{"compound": "α-cristobalite SiO2(101) with 4.9 single silanols per nm²", "system": "reaction O-MoCl4* + HCOOH → O-MoCl3(O2CH)* + HCl (co-reactant's ligand exchange; following O-H* + MoCl5 → O-MoCl4* + HCl; the grafted Mo is bonded to one O of the surface), 1.63 nm² cell", "method": "HSE06-D3(BJ)//r2SCAN+rVV10", "remark": "not checked against measurements; includes a rearrangement after desorption", "desorption energy of the gas-phase product [eV]": 0.12}
{"compound": "Si(001)-(2×1):H", "system": "reaction H* + H* → H2(g) (recombinative desorption; both atoms leave one Si atom) with both atoms from the first of two neighbouring top atoms that aren't dimerised (SiH-H and GeH-H), 2.36 nm² cell", "method": "RPBE//r2SCAN+rVV10", "remark": "not checked against measurements; includes a rearrangement after desorption", "desorption energy of the gas-phase product [eV]": -0.47}